{"compound": "HfN", "space_group": "Fm-3m, no. 225", "system": "in shear on (111) along [11-2], other stresses relaxed", "method": "r2SCAN", "remark": "past the first instability in r2SCAN", "d(Hf–N) of the most stretched bond at shear strain γ = 28% [Å]": 2.459, "d(Hf–N) of the most stretched bond at shear strain γ = 31.5% [Å]": 2.494, "d(Hf–N) of the most stretched bond at shear strain γ = 35% [Å]": 2.531, "d(Hf–N) of the most stretched bond at shear strain γ = 38.5% [Å]": 2.573, "d(Hf–N) of the most stretched bond at shear strain γ = 42% [Å]": 2.617, "d(Hf–N) of the most stretched bond at shear strain γ = 45.5% [Å]": 2.665}